(dimethylamino)trimethylsilane adsorbed on bare amorphous Al2O3 (1.11 nm² cell) was studied in r2SCAN+rVV10 (remark: one patch of a glass that a learned potential made), where its nearest-neighbor distance from the molecule's N to surface Al equals 2.01 Å, its maximum Si-N bond elongation upon adsorption equals 6 % and its net charge of the adsorbed molecule by Bader charge analysis equals 0.01 e. Tetrakis(dimethylamido)hafnium adsorbed on pristine NiAl(110) (0.92 nm² supercell) was studied in r2SCAN+rVV10 (remark: crowded by its periodic images), where its nearest-neighbor distance from the molecule's N to surface Al equals 1.99 Å, its nearest-neighbor distance from the molecule's Hf to surface Ni equals 2.67 Å, its nearest-neighbor distance from the molecule's Hf to surface Al equals 3.29 Å, its maximum Hf-N bond elongation upon adsorption equals 15 % and its net charge of the adsorbed molecule by Bader charge analysis equals -0.48 e.